First-principles data

compound & space group & theory & r2SCAN electron mean free path at 300 K [nm] \\
\hline
ScZr4B6C2 & No. 166 & phonons alone in r²SCAN, at 300 K & 21.1 \\